[HSE06 on r2SCAN geometries] low-density non-crystalline InGaZnO4 (mass density 5.53 g/cm³), Ga atom (bonded to 4 O; 2.90 Å from the defect) at interstitial H (charge +1; as a hydroxyl; nearest metals Ga at 2.4 Å, In at 2.7 Å, Ga at 2.8 Å, Zn at 2.9 Å and Ga at 2.9 Å) (remark: such values missed their lab check; a learned potential made the glass): C_Q(⁷¹Ga) = 24.3 MHz